According to r2SCAN+rVV10, the reaction OH* + HCOOH → O2CH* + H2O (surface group's replacement) on monoclinic HfO2(-111) hydroxylated to 2.3 terminal OH/nm² and 2.3 bridging OH/nm² (A_cell = 1.31 nm²) has a length of the newly formed Hf–O bond in the product of 2.22 angstrom.

According to RPBE//rev-vdW-DF2, the reaction Mo(CH2CHCH2)Cp(CO)2* → Mo(cyclo[CCHCHCHCH])(CH2CHCH2)(CO)2* + H* on Mo(321) precovered with 10.8 O per nm² (slab cell with a surface area of 1.67 nm²) (remark: the barrier may be far too high, as the path may not begin at the reactant's lowest pose; any barrier to entering the layer is left out) has a transition-state energy referenced to the vapor-phase reactant of 2.81 eV.

According to r2SCAN, S on the Zn site (S_Zn) in sphalerite (zinc(II) sulfide) (spin-polarized, total moment 0 μB at charge state 0 and 1 μB at charge state -1) (remark: a lower electronic state was found; the carrier changes its orbital on the way; one vibration describes it poorly; from an extrapolated curve; such barriers missed their lab check, and real ones can be far lower) has a classical electron capture barrier at charge 0 from the configuration coordinate diagram of 0.00 eV.

At the optB86b-vdW on r2SCAN geometries level, La dissolved in Re (rhenium) (P63/mmc) (remark: the same calculation in r2SCAN missed its lab check on differences between solutes; may not be converged with the cell's size; this route is in doubt) shows an equilibrium activation enthalpy of vacancy-assisted diffusion, with its most stable site as the zero of energy of 4.01 eV.

At the LAK on r2SCAN+rVV10 geometries level, 2H-MoTe2:Sb (P63/mmc, [Sb] = 5.4×10²⁰ cm⁻³, 2.08% of Te sites) (layered crystal in bulk form, neutral dopant superlattice, r2SCAN+rVV10 cell parameters of the undoped host, SOC excluded) (remark: not checked against measurements; the sampled k-points may miss some valleys) shows a hole Fermi energy measured down from the top of the valence band of 0.082 eV and an E_CBM − E_F of 0.961 eV.

At the LAK on r2SCAN geometries level, a Zn atom (bonded to 5 O; 3.88 Å from the defect) at an O vacancy with one H 2.8 Å away (charge -1; as H on metal; the missing O was bonded to 3 Ga; the metals nearest to the vacant site are Ga at 1.5 Å, Ga at 1.6 Å, Ga at 2.5 Å, Zn at 3.3 Å and Zn at 3.7 Å) in gallium zinc oxide (amorphous, 1 Ga per 2 Zn) (remark: such values missed their lab check; a learned potential made the glass; metals trap two of the electrons, and in HSE06 such forms are almost never as stable as charge +1) shows a nuclear quadrupole coupling constant C_Q of ⁶⁷Zn of 34.5 MHz.

At the LAK on r2SCAN geometries level, an In atom (neighbours O at 2.08, 2.10, 2.11, 2.14 and 2.63 Å; H at 1.98 Å; nearest metal In at 3.31 Å; 1.98 Å from the defect) at an O vacancy holding two H (charge +2; as one H on metal and a hydroxyl; the missing O was bonded to 3 In and 1 Zn; nearest metals In at 2.1 Å, In at 2.1 Å, In at 2.6 Å, Zn at 2.9 Å and In at 3.2 Å) in indium zinc oxide (amorphous, 2 In per 1 Zn) (remark: such values missed their lab check, which had only other elements; a learned potential made the glass) shows a ¹¹⁵In quadrupole coupling C_Q (eQV_zz/h) of 197 MHz and an asymmetry parameter η of the electric field gradient tensor of 0.79.

According to harmonic transition-state theory on r2SCAN+rVV10//rev-vdW-DF2, the ScSi(010) surface reaction cyclo[CH(SiI)CHCHCHCH](ad) → cyclo[CH(Si)CHCHCHCH](ad) + I(ad) (Sc/Si-terminated, axis convention c < a < b) (remark: the same calculation in rev-vdW-DF2 missed its lab check on barriers) has a log10 of the rate constant of the forward reaction in s⁻¹ at 200 °C of 11.5, a log10 of the rate constant of the forward reaction in s⁻¹ at 300 °C of 11.7, a log10 of the rate constant of the forward reaction in s⁻¹ at 400 °C of 11.7 and a base-10 logarithm of the per-site reverse rate constant in s⁻¹ at 300 °C and unit coverages of -4.3.

According to r2SCAN+rVV10, the band of the Cu-O stretch of O bonded to three Cu and Hf (mixed with the antisymmetric Hf-O stretch of O bonded to three Cu and Hf; the lower in wavenumber of 2 such; one mode per cell) at the reacting site after the step HfCl4 → HfCl3* + Cl* on Cu2O(111), clean surface (1.2 nm² per periodic cell) (remark: another termination may be more stable; the product may have lower forms) has a bond length averaged over the stretching bonds of 1.907 angstrom, a Cartesian harmonic force constant k coupling the two atoms along their bond of 7.7 eV/Å² and an assigned motion's contribution to the vibrational band of 51 %.

At the HSE06 + one-dimensional multiphonon theory level, Rh replacing Ga (Rh_Ga) in cubic gallium(III) arsenide (spin-polarized, total moment 1 μB at charge state +1 and 2 μB at charge state 0) (remark: the spin is unsure; from an extrapolated curve; such values missed their lab check badly, and real capture can be far faster) shows a direct multiphonon-emission cross section for valence-band hole capture at 300 K, q = 0 of 1.1e-15 cm², a direct multiphonon-emission cross section for valence-band hole capture at 150 K, q = 0 of 1.8e-16 cm², a direct multiphonon-emission cross section for valence-band hole capture at 450 K, q = 0 of 2.6e-15 cm², a hole trapping coefficient at 300 K via direct multiphonon emission, trap charge state 0 prior to capture of 1.7e-08 cm³/s and a thermal activation energy of σ_p near 300 K, hole capture by the defect in charge state 0 of 0.06 eV.

According to r2SCAN on r2SCAN+rVV10 geometries, an N atom (in C3H10AlN2O; bonded to H, N and Al; accepting an H bond from N) of the adsorbed product of the step N-AlMe(OiPr)* + N2H4 → N-Al(OiPr)(NHNH2)* + CH4 (earlier: AlMe2(OiPr) monomer binds at N-H and loses Me as CH4) on AlN(10-10), with one NH2 on each top Al and one H on each top N (coverage 1.08 per nm²) (remark: the product may have lower forms) has a ground-state partial charge on N from Bader analysis of -1.09 e, a q_Bader(N) with the core hole (hole charge included) of -0.98 e and an increase in the adsorbate's Bader electron population with the core hole (an overestimate of the charge transfer) of 0.16.

According to r2SCAN+rVV10, a slab model of the tetragonal Hf0.5Zr0.5O2 (100) surface (P42/nmc, free-standing, 8 cation layers) (hkl relative to a 3.6 Å × 3.6 Å × 5.2 Å cell, alternating Hf and Zr cation planes, each surface covered with 3 HF per 37 Å² cell) (remark: not checked against measurements; it may have no barrier to the lower form; sensitive to the arrangement of H; only metastable) has an effective CN in cation plane 1, counted from the surface of higher vacuum energy of 5.8, an effective CN in cation plane 2, counted from the surface of higher vacuum energy of 7.0, an effective CN in cation plane 3, counted from the surface of higher vacuum energy of 6.9, an effective CN in cation plane 4, counted from the surface of higher vacuum energy of 6.7, an effective CN in cation plane 5, counted from the surface of higher vacuum energy of 6.4 and an effective CN in cation plane 6, counted from the surface of higher vacuum energy of 6.5.

At the HSE06 on r2SCAN geometries level, an In atom (bonded to 5 O at 2.12 to 2.22 Å) (the lower in coupling of 2 such) in amorphous In-Ga oxide (In:Ga = 3:1) (defect-free, quenched sample 8) (remark: such values missed their lab check, which had only other elements; a learned potential made the glass) shows a ¹¹⁵In quadrupole coupling C_Q (eQV_zz/h) of -142 MHz.

According to optB88-vdW//rev-vdW-DF2, the step SiH4* → SiH3* + H* on hfac-precovered Ir(111) (1.9 hfac/nm²) (1.61 nm² cell, hfac: hexafluoroacetylacetonate) (remark: not checked against measurements; it may split as it lands; a bond is so stretched that an adsorbate may be little more than its pieces; an adsorbed state may be short-lived) has a reaction energy for separately adsorbed reactants and products of -1.57 eV.

According to r2SCAN + T-matrix and Boltzmann transport, As replacing O (As_O) in cubic indium sesquioxide (q = +3, As displaced from the lattice site on relaxation, similar to a vacancy–interstitial complex, without phonon–carrier scattering) (remark: this method missed its lab check on dopants that give free carriers; the defect's scattering is probably a little low) has a phononic thermal conductivity at 300 K with 1 × 10¹⁷ defects per cubic centimeter of 13.4 W/m·K, a lattice thermal conductivity κ_L (300 K, 1e18 defects/cm³) of 13.2 W/m·K, a κ_lat(300 K) at a defect concentration of 1×10¹⁹ cm⁻³ of 11.9 W/m·K and a phonon thermal conductivity at 300 K and a defect density of 1 × 10²⁰ cm⁻³ of 7.57 W/m·K.

According to r2SCAN+rVV10, a B adatom on Ti(0001) (remark: this method missed its lab check on barriers; the adatom is metastable, as it's lower once it enters or rearranges the surface; the program warned about an electronic state) has a hopping diffusion barrier E_hop along the lowest-barrier direction of 0.206 eV.

According to RPBE//rev-vdW-DF2, Al(EtCp)I adsorbed on Al-terminated Ni2Al3(10-11) (remark: the same calculation in rev-vdW-DF2 missed its lab check; some starts fell apart, so it may be short-lived) has a formation energy (reference phases: Al(s), CH4(g), HI(g), H2(g)) of 6.35 eV.

At the optB88-vdW on rev-vdW-DF2 geometries level, an ordered monolayer of the amine C6H7N (R-NH2 → RNH2*, R = phenyl) on bare Au(111) surface (remark: not checked against measurements; without the herringbone reconstruction; a small difference, which magnifies errors; at one density or more, no molecule is bonded to the surface; at one density or more, not every molecule is bonded to the surface) shows an energy change per molecule added on taking the packing density from 3.92 to 4.58 per nm² (negative if energy is released) of -0.4 eV.

According to r2SCAN, layered hexagonal (held flat) GaN with Li on 12.5% of the cation sites and Si on 25% of the cation sites (stress-free, one quasi-random Ga30Si12Li6N48 cell) (remark: the same calculation in HSE06 missed its lab check) has a calculated band gap (counting any defect levels) of 1.96 eV.

According to rev-vdW-DF2//r2SCAN+rVV10, the reaction O-SiH(NMe2)2* + NH3 → O-Si(NH2)(NMe2)2* + H2 (co-reactant's ligand exchange; following O-H* + SiH(NMe2)3 → O-SiH(NMe2)2* + HNMe2; the grafted Si is bonded to one O of the surface) on (101)-oriented alpha-cristobalite SiO2 with a silanol number of 4.9 OH/nm2 (all single silanols) (A_cell = 1.63 nm²) (remark: not checked against measurements) has a binding energy of the reactant to the surface (negative if bound) of -0.62 eV, a ΔE from infinitely separated reactants to infinitely separated products of -0.57 eV, an E_rxn at the preferred site among those considered (non-interacting reactants to non-interacting products) of -0.68 eV and a reaction energy from isolated reactants to adsorbed products (before desorption) of -0.08 eV.

According to HSE06, Mn replacing La (Mn_La) in hexagonal lanthanum(III) oxide (charge +1, spin 3/2, about Cs symmetry, nucleus: O with 1 Mn at 1.79 Å and 3 La at 2.55 to 2.70 Å, 1.79 Å from the atom with the most spin, mean of 2 alike) (remark: this charge is never the stable one) has a p-orbital spin population in the atom's PAW sphere of 0.024 electrons.

According to TASK, the (V_O + H) complex near the SiO2/Si0.5Ge0.5(001) interface with Si0.5Ge0.5 coherently strained to Si (distance from interface 1 into the Si0.5Ge0.5: 0.3 Å) (remark: one site in one model; the same calculation in HSE06 missed its lab check) has an ε(+1/0) − E_VBM, Si0.5Ge0.5 of 0.18 eV and an ε(0/-1) − E_VBM, Si0.5Ge0.5 of 0.19 eV.

At the r2SCAN level, an O atom (bonded to 3 Ga; 2.46 Å from the defect) at an O vacancy holding two H (charge 0; as two H on metals; the missing O was bonded to 1 In and 2 Ga; nearest metals In at 1.9 Å, Ga at 2.0 Å, Ga at 2.5 Å, Ga at 3.2 Å and Ga at 3.6 Å) in amorphous multicomponent oxide with In, Ga and Zn cations in a mole ratio of 2:3:1 (remark: not checked against measurements; a learned potential made the glass; includes a lasting rearrangement of the glass; with the core hole its sign may differ) shows an initial-state O 1s core-level binding energy shift relative to the O average in the defect-free film of 0.73 eV and a ΔE_B(O 1s, initial state) with respect to the same site in the defect-free cell of 0.19 eV.

According to transition-state theory on RPBE with PBEsol's prefactor, a single Ti adatom at an A step (with a square microfacet) of Hf(0001) (remark: the same calculation in r2SCAN+rVV10 missed its lab check on barriers; the slab's magnetism may be an artefact) has an adatom jump rate per path on the terrace at 25 °C of 3.7e+10 s⁻¹ and an adatom jump rate per path on the terrace at 100 °C of 8.1e+10 s⁻¹.

At the r2SCAN level, NaCl (table salt) (Fm-3m) ([111] tensile deformation with full transverse and shear relaxation) shows a dilatation at 15% applied strain in tension of 8.5 %, a dilatation at 17.5% applied strain in tension of 10.3 % and a dilatation at 20% applied strain in tension of 12.2 %.

At the LAK on r2SCAN geometries level, an O atom (bonded to 4 Zn; 2.14 Å from the defect) at interstitial H (charge -1; as H on metal; nearest metals Zn at 1.5 Å, Zn at 1.8 Å, Zn at 2.1 Å, Zn at 2.7 Å and Zn at 3.1 Å) in indium zinc oxide (amorphous, 1 In per 3 Zn) (remark: such values missed their lab check; a learned potential made the glass; usually not the lowest form at this charge) shows an oxygen-17 quadrupolar coupling C_Q of -1.92 MHz.

According to TASK on r2SCAN geometries, AlP (F-43m) with Mg on 1.56% of the Al sites (3.8×10²⁰ cm⁻³) (periodic array of neutral dopants, at the undoped r2SCAN lattice, no spin-orbit coupling) (remark: the same calculation in HSE06 missed its lab check) has a calculated bandgap shift of the undoped host with the same number of holes and a uniform compensating background of 0.015 eV, a hole optical effective mass (undoped host, same hole concentration, jellium background) of 0.620 mₑ and an unscreened plasmon energy of the undoped host at matched hole density in a homogeneous neutralizing background of 0.920 eV.

At the optB88-vdW//rev-vdW-DF2 level, the reaction cyclo[C(CH3)(NCH3)N(CH3)SiH2]* → cyclo[C(CH3)(NCH3)N(CH3)SiH]* + H* on Ni/Si-terminated NiSi(010) (axes b < a < c) (remark: the same calculation in rev-vdW-DF2 missed its lab check; a bond is so stretched that an adsorbate may be little more than its pieces; no saddle, as the path falls straight to the products) shows a maximum energy along the proposed reaction path, relative to the adsorbed reactant of 0.01 eV.

At the HSE06 on r2SCAN geometries level, a Zn atom (bonded to 4 O; 2.57 Å from the defect) at an O vacancy holding one H (charge -1; as H on metal; the missing O was bonded to 1 Ga and 3 Zn; nearest metals Ga at 1.6 Å, Zn at 1.7 Å, Zn at 2.1 Å, Zn at 2.2 Å and Zn at 3.0 Å) in gallium zinc oxide (amorphous, 1 Ga per 5 Zn) (remark: such values missed their lab check; a learned potential made the glass; it may ionize in a larger cell; metals trap two of the electrons, and in HSE06 such forms are almost never as stable as charge +1; the sign means little, as η is near 1) shows a nuclear quadrupole coupling constant C_Q of ⁶⁷Zn of 18.3 MHz.

According to PBEsol + Kubo-Greenwood, amorphous Mo48Si12N40 (melt-quenched, atoms at rest) (remark: the same calculation in r2SCAN missed its lab check on glasses; quenched so fast that a real film may be bonded otherwise; a learned potential made the glass) has a residual (temperature-independent) part of the resistivity of 231 uOhm cm.

According to r2SCAN, Au on Si's site next to Se on Si's site in diamond cubic Si (Fd-3m) (charge -1) (remark: such values missed their lab check; one k-point can split like atoms by about 0.3 eV; the frozen core may make Si's shifts 10 to 20% too large) has a silicon 2p initial-state chemical shift in binding energy, referenced to the perfect lattice and averaged over the 2 atoms in the lower-valued of 2 distinct sets lying 3.0 Å from the centre of the defect of -1.02 eV, a Si 2p BE shift vs. defect-free bulk in the initial-state approximation (single atom 3.0 Å from the defect centre, higher-valued of 2 environments at this distance) of -0.97 eV, a ΔE_B(Si 2p) relative to the perfect crystal (initial state, mean of 3 atoms 3.1 Å from the defect centre) of 0.64 eV, a ΔE_B(Si 2p) relative to the perfect crystal (initial state, mean of 2 atoms 4.0 Å from the defect centre) of -0.08 eV, a ΔE_B(Si 2p) relative to the perfect crystal (initial state, mean of 3 atoms 4.8 Å from the defect centre) of -0.49 eV and a ΔE_B(Si 2p) relative to the perfect crystal (initial state, mean of 3 atoms 5.0 Å from the defect centre) of -0.05 eV.

At the r2SCAN+rVV10 level, a gain peak (mostly the antisymmetric Si-H stretch of SiH3 bonded to Ge) in the infrared difference spectrum (after less before, reacting groups only, field normal to the surface, 20 cm-1 line width) of the step SiH4(g) → SiH3* + H* (at the two atoms of one dimer (bare Ge and bare Ge)) on otherwise Cl-terminated Ge(001)-2×1 (2.6 nm² per periodic cell) (remark: not checked against measurements; the product may have lower forms) shows a ΔI_IR gained per cell (equal-height single line) of 1.2 km/mol.